DFT results

With r2SCAN, we obtain for the point defect Ti_Sc in orthorhombic ScIn2AlN4 (scandium indium aluminum nitride) (Amm2) (substitution level 1/4) a substitution energy E_sub of 0.8 eV.
With r2SCAN+rVV10, we obtain for the point defect v_F⁰ (site 1 of 2) in tetragonal lithium hexafluoroplatinate(IV) (Li2PtF6) (P42/mnm) (pure-element reservoirs, 36-atom supercell) (remark: doubtful: it includes the strain energy of another functional's geometry) an E_form of 3.6 eV.
With HSE06, we obtain for the point defect v_Cu⁰ (site 3 of 3) in trigonal intermetallic AgCu3Al2 (P3m1) (simulation box of 54 atoms) an electronic DOS in a window of about ±0.4 eV centered on the Fermi energy of 0.229 states/eV per atom.
With PET-OMAD-S (machine-learned potential), we obtain for Rb3HCl2 (P-3m1) a C44 of 11.40 GPa, a νH of 0.258, a longitudinal wave speed cL in a polycrystal of 2.974 km/s, an isotropic aggregate VS of 1.699 km/s and a Debye temperature ΘD from the average sound velocity of 176.4 K.
Calculations on the point defect Al_Ta in trigonal tantalum diboride (TaB2) (P-3m1) (substitution level 1/18) with optB88-vdW (remark: doubtful: it includes the strain energy of another functional's geometry) yield a substitution energy E_sub of 2.0 eV.
With HSE12s, we obtain for ZrTi2N4 (Cmcm) an electronic DOS in a window of about ±0.4 eV centered on the Fermi energy of 0.026 states/eV per atom.
Calculations on the point defect v_Mo⁰ (next to 2 S, 2 Se and 2 Te) in a sheet of Mo2SSe2Te (pure-element reservoirs, 36-atom supercell) with mBEEF (remark: doubtful: it includes the strain energy of another functional's geometry) yield an E_form of 5.4 eV.
Calculations on the point defect v_In⁰ (next to 6 In, 4 Ti and 2 Zr) in tetragonal intermetallic ZrTi2In5 (I4/mmm) (simulation box of 32 atoms) with LDA yield an electronic DOS in a window of about ±0.4 eV centered on the Fermi energy of 0.687 states/eV per atom.
With SevenNet-l3i5 (machine-learned potential), we obtain for Pt substituting for Ni in CoNiAl6 (P-6m2) (1 in 4) a substitution energy E_sub of -1.2 eV.
Calculations on the point defect v_Ti⁰ in tetragonal intermetallic Ti2Ni9Zn (P4/mmm) (simulation box of 48 atoms) with r2SCAN yield an electronic DOS in a window of about ±0.4 eV centered on the Fermi energy of 0.671 states/eV per atom, a spin polarization near EF of -49.63 %, a total magnetization of the cell of 8.048 Bohr magnetons and a maximum local spin moment of 0.481 Bohr magnetons.
Calculations on the (001) surface of monoclinic silver metaborate (AgBO2) (C2/c) (t_film = 11.4 Å) with PBEsol yield a valence band maximum below the vacuum level of 6.4 eV.
With PBEsol, we obtain for the point defect Lu_Gd in cubic intermetallic GdIr2 (Fd-3m) (substitution level 1/8) a substitution energy E_sub of 0.0 eV.
Calculations on Ti substituting for Zr in Zr2MoB6 (P6/mmm) (1 in 12) with HSE06 yield an electronic DOS in a window of about ±0.4 eV centered on the Fermi energy of 0.248 states/eV per atom, a spin polarization near EF of 0.98 % and a maximum local spin moment of 0.569 Bohr magnetons.
With PBEsol, we obtain for the (11-20) surface of trigonal intermetallic RhCoNiAl3 (P3m1) (t_film = 4.1 Å) a magnetic moment per atom of 0.0 μ_B/atom.
Calculations on the (100) surface of tetragonal GeSi3 (P-4m2) (9.7 Å thick hydrogen-passivated film) with HSE06 yield an EA of 3.3 eV.
With PBEsol, we obtain for orthorhombic CsRu2AsP (Cmcm) an atomic volume of 23 A^3/atom.